DFT results

Ba2YMnS5 in Cmc21 was studied in r2SCAN+rVV10, where its me* equals 3.00 m₀. Within r2SCAN+rVV10, thallium cadmium triiodide in Pnma is found to have a me* of 0.57 m₀. Within r2SCAN, potassium dodecahydro-closo-dodecaborate in Fm-3 is found to have a me* of 0.58 m₀. Within r2SCAN+U+rVV10, InSnVF6 in P1 is found to have a me* of 24.00 m₀. Within r2SCAN, samarium oxycarbonate in Cmcm is found to have a me* of 1.00 m₀. Within r2SCAN+U, Sr3Mn2ZrO9 in P-3m1 is found to have a me* of 0.69 m₀. Within r2SCAN, RbBa2ReO6 in P21/c is found to have a me* of 1.40 m₀. CaMgAsCl in R-3m was studied in r2SCAN+rVV10, where its me* equals 0.43 m₀.